Simulation summary

TaW4 (space group I4/m) by DFT-HSE06 -> calculated band gap Eg 0.0 eV
Pb3SnS2Se2 (space group Cmmm) by DFT-HSE06 -> calculated largest gap near EF 0.219 eV, calculated ε(lowest unoccupied) − ε(highest occupied) 0.219 eV
CsK₃Ag₄F₁₂ (space group P422) by DFT (LDA) (remark: doubtful: it includes the strain energy of another functional's geometry) -> heat of formation -2.0 eV atom⁻¹
Ta2WCo9, (0001) film, about 12 Å thick ({111} on the underlying cubic axes) by DFT-HSE06 -> calculated band gap Eg 0.0 eV